DFT results

Calculations on AuAlS2 (P2/c) ([001] axis strained uniaxially by +0.75%) with r2SCAN yield an E_strained − E_unstrained of 0.397 meV atom⁻¹ and a stress along the uniaxial loading direction (positive for tension) of 0.893 GPa.

With PBEsol, we obtain for stannite silver zinc tin sulfide (biaxial ε_∥ = +0.5%, (001) plane) an E_strained − E_unstrained of 0.194 meV atom⁻¹ and an average in-plane stress (σ_xx + σ_yy)/2 (tensile > 0) of 0.278 GPa.

Calculations on Pb3Sn3S4Se2 (P3m1) (-1% uniaxial strain along [0001]) with PET-OMat-S (machine-learned potential) yield an E_strained − E_unstrained of 0.257 meV atom⁻¹ and a stress along the uniaxial loading direction (positive for tension) of -0.282 GPa.

Calculations on Ca4H6BrCl (C2/m) (under biaxial strain of +1.5% in the (010) plane, other dimensions fixed) with SevenNet-0 (machine-learned potential) yield an E_strained − E_unstrained of 1.861 meV atom⁻¹ and an average in-plane stress (σ_xx + σ_yy)/2 (tensile > 0) of 1.297 GPa.

With PBEsol, we obtain for Zn2STe (R3m) (biaxial ε_∥ = +1%, (10-10) plane) an E_strained − E_unstrained of 1.139 meV atom⁻¹ and an average in-plane stress (σ_xx + σ_yy)/2 (tensile > 0) of 1.090 GPa.

Calculations on anti-NiAs-type niobium nitride (+1.5% strain along [1-100], no Poisson relaxation) with CHGNet 0.3.0 (machine-learned potential) yield an E_strained − E_unstrained of 1.690 meV atom⁻¹ and a stress along the uniaxial loading direction (positive for tension) of 3.419 GPa.

With rev-vdW-DF2, we obtain for 4H-tin disulfide (P6_3mc) (biaxial ε_∥ = +1%, (0001) plane) an E_strained − E_unstrained of 1.899 meV atom⁻¹ and an average in-plane stress (σ_xx + σ_yy)/2 (tensile > 0) of 1.366 GPa.

Calculations on CaMgS2 (P4/mmm) (biaxial ε_∥ = +3.6%, (001) plane) with r2SCAN+D4 yield an E_strained − E_unstrained of 24.44 meV atom⁻¹ and an average in-plane stress (σ_xx + σ_yy)/2 (tensile > 0) of 4.791 GPa.

Calculations on cesium hexafluoroosmate(V) (R-3) ([1-100] axis strained uniaxially by -1.5%) with PET-OMat-S (machine-learned potential) yield an E_strained − E_unstrained of -0.004 meV atom⁻¹ and a stress along the uniaxial loading direction (positive for tension) of -0.005 GPa.

With r2SCAN, we obtain for indium oxide (Pbcn) (biaxial ε_∥ = -3%, (010) plane) an E_strained − E_unstrained of 22.27 meV atom⁻¹ and an average in-plane stress (σ_xx + σ_yy)/2 (tensile > 0) of -9.998 GPa.

With r2SCAN, we obtain for CdHOBr (P6_3mc) (biaxial ε_∥ = +4.5%, (0001) plane) an E_strained − E_unstrained of 18.62 meV atom⁻¹ and an average in-plane stress (σ_xx + σ_yy)/2 (tensile > 0) of 3.825 GPa.

Calculations on MgZnO2 (Pmmn) (biaxial ε_∥ = +3%, (100) plane) with rigid-ion Morse (force field) yield an E_strained − E_unstrained of 17.70 meV atom⁻¹ and an average in-plane stress (σ_xx + σ_yy)/2 (tensile > 0) of 9.748 GPa.